First-principles data

Crystal, System, Theory, Remark, Result
Pt5/Ta(110), "lowest form found, unreacted with the surface", RPBE, the same calculation in r2SCAN+rVV10 missed its lab check, "island binding energy per atom with respect to well-separated adatoms (> 0 if bound) -0.09 eV; adatom detachment energy (one atom, final state an isolated adatom) -0.07 eV; formation energy per metal atom (reference: bulk metal) -1.61 eV; per-atom atomization energy of the supported cluster, to free atoms and the bare surface 6.44 eV; E_3 + E_2 − EN (adsorbed clusters, N the total number of atoms) 0.06 eV"
4-atom Al cluster on α-cristobalite SiO2(101) at 4.9 F nm⁻², "lowest form found, unreacted with the surface", r2SCAN+rVV10, this method missed its lab check; rests on an intact structure that is metastable against reacting with the surface, "island binding energy per atom with respect to well-separated adatoms (> 0 if bound) 1.48 eV; adatom detachment energy (one atom, final state an isolated adatom) 2.09 eV; formation energy per metal atom (reference: bulk metal) 2.02 eV; per-atom atomization energy of the supported cluster, to free atoms and the bare surface 1.72 eV; E_2 + E_2 − EN (adsorbed clusters, N the total number of atoms) 3.00 eV"
Au_5 adsorbed on O-for-N substituted TiN(111) (the next N layer fully replaced by O), "lowest form found, unreacted with the surface", RPBE, "the same calculation in r2SCAN+rVV10 missed its lab check; a larger cell may hold a lower, longer shape; rests on an intact structure that is metastable against reacting with the surface; an idealized termination", "island binding energy per atom with respect to well-separated adatoms (> 0 if bound) 1.54 eV; E_3 + E_2 − EN (adsorbed clusters, N the total number of atoms) 1.79 eV"
Ag_4 cluster on the clean distorted cubic TaN(100) surface, "lowest form found, unreacted with the surface", r2SCAN+rVV10, "this method missed its lab check; the slab's magnetism may be an artefact; a soft, vacancy-free slab, unlike the real crystal", "island binding energy per atom with respect to well-separated adatoms (> 0 if bound) 0.40 eV; adatom detachment energy (one atom, final state an isolated adatom) 0.76 eV; formation energy per metal atom (reference: bulk metal) 0.76 eV; per-atom atomization energy of the supported cluster, to free atoms and the bare surface 2.41 eV; E_2 + E_2 − EN (adsorbed clusters, N the total number of atoms) 0.88 eV"
Nb4/Ru(0001), "lowest form found, unreacted with the surface", PBEsol, the same calculation in r2SCAN+rVV10 missed its lab check, "island binding energy per atom with respect to well-separated adatoms (> 0 if bound) -0.12 eV; adatom detachment energy (one atom, final state an isolated adatom) -0.27 eV; formation energy per metal atom (reference: bulk metal) 0.17 eV; E_2 + E_2 − EN (adsorbed clusters, N the total number of atoms) -0.16 eV"
adsorbed bismuth cluster of 4 atoms on single-layer MoS2, "lowest form found, unreacted with the surface", r2SCAN+rVV10, this method missed its lab check, "island binding energy per atom with respect to well-separated adatoms (> 0 if bound) 1.82 eV; adatom detachment energy (one atom, final state an isolated adatom) 3.17 eV; per-atom atomization energy of the supported cluster, to free atoms and the bare surface 2.14 eV; E_2 + E_2 − EN (adsorbed clusters, N the total number of atoms) 3.23 eV"
"3-atom cobalt cluster adsorbed on the (2×1)-reconstructed Si(100) surface passivated by one NH2 and one H per dimer, with all NH2 aligned on one side of the row", "lowest form found, including any reaction with the surface", PBEsol, "the same calculation in r2SCAN+rVV10 missed its lab check; an atom lies within the surface; may include a change of the surface itself; it reacts with the surface, and a lower structure may well be missing", island binding energy per atom with respect to well-separated adatoms (> 0 if bound) 0.01 eV
"3-atom Ag cluster on bare NiSi(010), in the setting Pnma, whose b is the shortest axis", "lowest form found, including any reaction with the surface", RPBE, "the same calculation in r2SCAN+rVV10 missed its lab check; it reacts with the surface, and a lower structure may well be missing; the thin slab distorts; the surface is metastable, as it has a lower form", "island binding energy per atom with respect to well-separated adatoms (> 0 if bound) 0.01 eV; formation energy per metal atom (reference: bulk metal) -0.17 eV; per-atom atomization energy of the supported cluster, to free atoms and the bare surface 2.19 eV"
cluster of 3 copper atoms on a (100)-oriented Si0.5Ge0.5 substrate whose (2×1) surface is passivated with one H per dimer atom, "lowest form found, unreacted with the surface", PBEsol, the same calculation in r2SCAN+rVV10 missed its lab check; an atom lies within the surface; includes the cost of raising sunken adatoms to the surface; rests on an intact structure that is metastable against reacting with the surface; the flat form isn't level, "island binding energy per atom with respect to well-separated adatoms (> 0 if bound) 0.41 eV; adatom detachment energy (one atom, final state an isolated adatom) 0.67 eV"
cluster of 6 Ir atoms on the clean rutile TiO2(110) surface, "lowest form found, unreacted with the surface", rev-vdW-DF2, the same calculation in r2SCAN+rVV10 missed its lab check; depends on the slab's thickness, "island binding energy per atom with respect to well-separated adatoms (> 0 if bound) 2.51 eV; adatom detachment energy (one atom, final state an isolated adatom) 3.08 eV; formation energy per metal atom (reference: bulk metal) 2.38 eV; per-atom atomization energy of the supported cluster, to free atoms and the bare surface 5.33 eV; E_4 + E_2 − EN (adsorbed clusters, N the total number of atoms) 3.47 eV; E_3 + E_3 − EN (adsorbed clusters, N the total number of atoms) 4.33 eV"
Rh_6/RuO2(110) (clean surface), "lowest form found, unreacted with the surface", r2SCAN+rVV10, this method missed its lab check; the slab's magnetism may be an artefact, "island binding energy per atom with respect to well-separated adatoms (> 0 if bound) 1.12 eV; adatom detachment energy (one atom, final state an isolated adatom) 0.89 eV; formation energy per metal atom (reference: bulk metal) 1.42 eV; per-atom atomization energy of the supported cluster, to free atoms and the bare surface 4.37 eV; E_4 + E_2 − EN (adsorbed clusters, N the total number of atoms) 1.63 eV; E_3 + E_3 − EN (adsorbed clusters, N the total number of atoms) 1.65 eV"
Co3/Cu(111), "lowest form found, unreacted with the surface", r2SCAN+rVV10, this method missed its lab check, "island binding energy per atom with respect to well-separated adatoms (> 0 if bound) 0.36 eV; adatom detachment energy (one atom, final state an isolated adatom) 0.72 eV; per-atom atomization energy of the supported cluster, to free atoms and the bare surface 3.50 eV"
Co_5/ZrN(100) (clean surface), "lowest form found, unreacted with the surface", r2SCAN+rVV10, this method missed its lab check, "island binding energy per atom with respect to well-separated adatoms (> 0 if bound) 0.84 eV; adatom detachment energy (one atom, final state an isolated adatom) 1.57 eV; per-atom atomization energy of the supported cluster, to free atoms and the bare surface 3.79 eV; E_3 + E_2 − EN (adsorbed clusters, N the total number of atoms) 1.98 eV"
Au_5/TiC(100) (clean surface), "lowest form found, unreacted with the surface", RPBE, the same calculation in r2SCAN+rVV10 missed its lab check, "island binding energy per atom with respect to well-separated adatoms (> 0 if bound) 0.68 eV; adatom detachment energy (one atom, final state an isolated adatom) 1.21 eV; formation energy per metal atom (reference: bulk metal) 0.25 eV; per-atom atomization energy of the supported cluster, to free atoms and the bare surface 2.20 eV; E_3 + E_2 − EN (adsorbed clusters, N the total number of atoms) 0.63 eV"
Mo5/Ir(111), "lowest form found, unreacted with the surface", RPBE, the same calculation in r2SCAN+rVV10 missed its lab check, "island binding energy per atom with respect to well-separated adatoms (> 0 if bound) 0.30 eV; formation energy per metal atom (reference: bulk metal) 0.76 eV; per-atom atomization energy of the supported cluster, to free atoms and the bare surface 4.89 eV; E_3 + E_2 − EN (adsorbed clusters, N the total number of atoms) 0.78 eV"
Sb3/Ti(0001), "lowest form found, unreacted with the surface", PBEsol, the same calculation in r2SCAN+rVV10 missed its lab check; the program warned about an electronic state; the slab's magnetism may be an artefact, "island binding energy per atom with respect to well-separated adatoms (> 0 if bound) 0.00 eV; adatom detachment energy (one atom, final state an isolated adatom) 0.01 eV; per-atom atomization energy of the supported cluster, to free atoms and the bare surface 4.84 eV"